- CrNb₅ (010) [Cmmm, orthorhombic], 20.0-Å-thick slab: r2SCAN meta-GGA surface energy 2.17 J/m²